[r2SCAN] Li2Cs2Ge (space group P-3m1, no. 164): E_form = -0.2 eV/atom
[r2SCAN+rVV10] K2TlVO4 (space group I-42m): E_form = -2.1 eV/atom
[HSEsol] Na3Nb3Se2S4 (space group P-62m): E_form = -1.3 eV/atom
[r2SCAN+U+rVV10] V2RbBr7 (space group I41/amd, no. 141): E_form = -1.2 eV/atom
[r2SCANh] CuLiO2 (space group C2/m, no. 12): E_form = -1.2 eV/atom
[r2SCAN] Au2CaNaSi2 (space group P-6m2, no. 187), treated as non-magnetic: E_form = -0.5 eV/atom
[r2SCAN] ZnLu2BaO5 (space group I4/mcm, no. 140): E_form = -3.1 eV/atom
[r2SCAN] Re8Cu3Li5O32 (space group P2/m, no. 10): E_form = -1.8 eV/atom